Calculated properties

| compound | system | theory | remark | splitting energy into 3-atom + 2-atom adsorbed clusters [eV] |
|---|---|---|---|---|
| a 5-atom Cu cluster on α-cristobalite SiO2(101) with 2.4 OSiMe3 and 2.4 OH per nm² | lowest form found, unreacted with the surface | GGA-PBEsol | the same calculation in r2SCAN+rVV10 missed its lab check; may include a change of the surface itself; an atom lies within the surface; rests on an intact structure that is metastable against reacting with the surface | 1.65 |
| adsorbed niobium cluster of 5 atoms on clean TiC(100) | most favorable adsorption geometry found, cluster unreacted with the surface | r²SCAN+rVV10 | this method missed its lab check; rests on an intact structure that is metastable against reacting with the surface | 1.91 |
| supported Ta_5 on the bare CoSi₂(111) surface terminated by the Si-Co-Si trilayer | most favorable adsorption geometry found, cluster unreacted with the surface | r²SCAN+rVV10 | this method missed its lab check; a larger cell may hold a lower, longer shape; rests on an intact structure that is metastable against reacting with the surface | 0.05 |
| Fe_5/ML-MoTe₂ (ML = monolayer) | most favorable adsorption geometry found, cluster unreacted with the surface | rev-vdW-DF2 | the same calculation in r2SCAN+rVV10 missed its lab check; rests on an intact structure that is metastable against reacting with the surface | 0.46 |